DFT results

| crystal | space group | method | result |
|---|---|---|---|
| Y$_{2}$NS | R3m, no. 160 | DFT-r2SCAN | worst-axis ρ$_{0λ}$ 59.2 ×10⁻¹⁶ Ω m²; spin polarization of the current -10 % |
| Y2RhIn | P4/mmm | DFT-r2SCAN | worst-axis ρ$_{0λ}$ 33.4 ×10⁻¹⁶ Ω m² |